Simulation summary

| crystal | case | functional | strain energy [meV atom⁻¹] | stress along the uniaxial loading direction (positive for tension) [GPa] |
|---|---|---|---|---|
| cubic TiS2 | under uniaxial strain of -2.4% in the [001] direction | PET-MAD-S 1.6 (machine-learned potential) | 2.494 | -1.618 |